Simulation summary

crystal  symmetry  case  functional  result
Hf2WSb  P4/mmm  -  r2SCAN  near-Fermi-level density of states (DOS, window half-width ≈ 0.2 eV) 0.670 states/eV per atom; avg. Fermi velocity v_F 4.220 10⁵ m/s; orientationally averaged unscreened plasma frequency 4.591 eV; ab-plane unscreened plasma frequency 3.896 eV; bare c-axis plasma frequency ω_p,c 5.734 eV; orientation-averaged ρλ product 12.05 10⁻¹⁶ Ω m²
CsZn2GaSe4  No. 23  -  optB86b-vdW+U  atomic volume 29.5 Å³/atom
MgSc2GeO6  P-3m1  -1.6% biaxial strain in the (0001) plane  PBEsol  lowest zone-center optical phonon frequency (negative if imaginary) 31.38 1/cm
Zr3ON  R32  -  r2SCAN  resistivity ρ at 300 K 85.8 uOhm cm